aqueous reaction in which ClO⁻ oxidizes the silicon–silicon bond of Si(OH)F-Si on an edge of the hydrogen-capped ten-silicon cage representing the silicon (100) face, extra explicit H2O: 3, etchant: 1 mol/L, reaction type: multistep oxidation by PBE0-D3(BJ)/SMD//B3LYP-D4 (remark: this method missed its lab check; rough, as its top isn't a saddle; only the oxidant's O transfer was searched, and its Cl transfer may be much faster) => activation free energy at 25 °C (largest rise from the reactants or any earlier minimum) 34.7 kJ mol⁻¹, base-10 logarithm of the per-bond Eyring rate in s⁻¹ at 25 °C and an etchant concentration of 1 mol L⁻¹ 6.7
F⁻ attack on a Si(OH)F2-OSiH3 cluster representing SiO2 with Si–O bond rupture in aqueous medium, 4 added explicit waters, c(etchant) = 1 mol/L, along the associative path by ωB97M-V/C-PCM//B3LYP-D4 (remark: this method missed its lab check) => activation free energy at 25 °C (largest rise from the reactants or any earlier minimum) 63.4 kJ mol⁻¹, base-10 logarithm of the per-bond Eyring rate in s⁻¹ at 25 °C and an etchant concentration of 1 mol L⁻¹ 1.7